Calculated properties

HISS gives Sc2Zr2BiAs (I4mm) a density of states N(E) averaged over approximately E<sub>F</sub> ± 0.4 eV of 0.675 states/eV per atom. r²SCAN gives the (11-20) Sc<sub>2</sub>AsS surface (#166) (13.1 Å slab) a work function φ of 3.4 eV. GGA-PBEsol predicts that a neutral vacancy on the gold sublattice (V<sub>Au</sub>) (site 1 of 3) in Ni<sub>3</sub>Au<sub>3</sub>InSn<sub>5</sub> (#156) (simulation box of 36 atoms) has a density of states N(E) averaged over approximately E<sub>F</sub> ± 0.4 eV of 0.463 states/eV per atom. GGA-PBEsol gives the (100) Pd<sub>8</sub>Cu<sub>2</sub>In surface (#12) (19.8 Å slab) a density of states N(E) averaged over approximately E<sub>F</sub> ± 0.2 eV of 0.941 states/eV per atom. HISS gives the (001) surface of α-AgVO3 (C2/c) (7.9 Å film) a calculated min. direct gap of 3.796 eV. HSE gives the (100) BaZnO<sub>2</sub> surface (#62) (9.0 Å slab) a calculated min. direct gap of 2.555 eV. r²SCAN gives NiAg8In5 (Pm) a density of states N(E) averaged over approximately E<sub>F</sub> ± 0.4 eV of 0.335 states/eV per atom. r²SCAN+SOC gives Ir substituting for Pt in SrPt2GaAl (I-4m2) (1 in 10) a density of states N(E) averaged over approximately E<sub>F</sub> ± 0.4 eV of 0.437 states/eV per atom. SCAN+rVV10 predicts that a nanosheet of Hf<sub>4</sub>PtS<sub>10</sub> (#12) (1L) has an IP of 6.6 eV. GGA-PBEsol predicts that the (110) Pd<sub>5</sub>Cu<sub>4</sub> surface (#139) (22.7 Å slab) has a γ<sub>surf</sub> of 1.8 J/m2. r²SCAN predicts that a neutral vacancy on the copper sublattice (V<sub>Cu</sub>) in TiCuAl<sub>2</sub> (#1) (pure-element reservoirs, 36-atom supercell) has a defect formation enthalpy ΔH<sub>f</sub> of 1.3 eV. r²SCAN+SOC predicts that the (10-10) HfPtAl surface (#189) (12.3 Å slab) has a work function φ of 4.1 eV. r²SCAN+rVV10 predicts that neutral interstitial aluminum (Al<sub>i</sub>) in FeAlF<sub>6</sub> (#163) (simulation box of 48 atoms) has a total magnetic moment per cell of 27 μB and a largest local magnetic moment (spin contribution) of 4.068 μB. r²SCAN-L predicts that a neutral Nb vacancy (site 1 of 4) in TaNb4CN4 (I4mm) (50-atom cell) (remark: doubtful: the average over energy may be far from the value at the Fermi level itself, and can even change the other way) has a density of states N(E) averaged over approximately E<sub>F</sub> ± 0.4 eV of 0.376 states/eV per atom. DFT-LDA predicts that the (10-10) surface of AgSb3 (R-3m) (12.1 Å film) (remark: doubtful: it includes the strain energy of another functional's geometry) has a γ<sub>surf</sub> of 0.7 J/m2. GGA-PBEsol predicts that a neutral vacancy on the copper sublattice (V<sub>Cu</sub>) (6-fold site) in Sc<sub>3</sub>Cu<sub>4</sub>Sn<sub>2</sub> (#157) (pure-element reservoirs, 27-atom supercell) has a defect formation enthalpy ΔH<sub>f</sub> of 1.6 eV. HSE gives MgPd<sub>2</sub>Cu (#123) a density of states N(E) averaged over approximately E<sub>F</sub> ± 0.4 eV of 0.187 states/eV per atom. GGA-PBEsol predicts that V<sub>3</sub>Cr<sub>2</sub>Al<sub>2</sub> (#166) has a net spin moment of 0.2 μB/atom. TASK gives a sheet of WMoS3Te (Pm) (1 layer) a conduction-band effective mass of 0.47 m0. r²SCAN+SOC predicts that a neutral Ba vacancy in BaMg6Sn2 (P4/mmm) (36-atom cell, from the pure elements) (remark: doubtful) has a defect formation enthalpy ΔH<sub>f</sub> of 3.3 eV. r²SCAN gives the (110) Heusler UNi<sub>2</sub>Sn surface (4.5 Å slab) a calculated energy gap of 0.0 eV. HSE gives Cr<sub>2</sub>GaC MAX phase a density of states N(E) averaged over approximately E<sub>F</sub> ± 0.4 eV of 0.347 states/eV per atom. GGA-PBEsol predicts that Cl substituting for Se in Pd5ZnSe (P4/mmm) (1 in 4) has a substitution energy E<sub>sub</sub> of 1.8 eV. N12-SX gives the (10-10) InGa<sub>3</sub>Al<sub>2</sub>N<sub>6</sub> surface (#157) (4.8 Å slab) an IP of 6.2 eV. r²SCAN predicts that a bismuth-on-rhodium substitution (Bi<sub>Rh</sub>) in MgRhF<sub>6</sub> (#148) (substitution level 1/4) has a largest local magnetic moment (spin contribution) of 0.630 μB. BEEF-vdW predicts that a tellurium-on-iridium substitution (Te<sub>Ir</sub>) in Sr<sub>4</sub>IrO<sub>6</sub> (#167) (substitution level 1/4) has a total magnetic moment per cell of 1 μB and a largest local magnetic moment (spin contribution) of 0.341 μB. GGA-PBEsol gives the (001) MnFe<sub>4</sub> surface (#139) (14.0 Å slab) a γ<sub>surf</sub> of 3.1 J/m2. DD-PBE0 predicts that Cs<sub>3</sub>KAg<sub>2</sub>Sb<sub>2</sub> (#6) has a calculated widest gap in the density of states around E<sub>F</sub> of 1.883 eV and a calculated energy gap between occupied and unoccupied states of 1.883 eV. HSE06+D3 gives a nanosheet of Hf<sub>4</sub>SSe<sub>6</sub>Te (#8) (2L) a calculated min. direct gap of 0.912 eV. DFT-LDA gives the (110) MgCuP surface (#216) (10.2 Å slab) a calculated energy gap of 0.2 eV. r²SCANh predicts that a neutral selenium-on-sulfur antisite defect (Se<sub>S</sub>) (site 3 of 3) in Hf<sub>4</sub>S<sub>3</sub>Se<sub>4</sub>Te (#6) (simulation box of 24 atoms) has a calculated widest gap in the density of states around E<sub>F</sub> of 0.616 eV and a calculated energy gap between occupied and unoccupied states of 0.616 eV. WC predicts that AuAlS<sub>2</sub> (#84) has a conduction-band effective mass of 0.66 m0.